Simulation summary

With PBEsol+D3(BJ), we obtain for a sheet of epsilon-indium(II) selenide (3 layers) an ionization potential (IP) of 5.46 eV.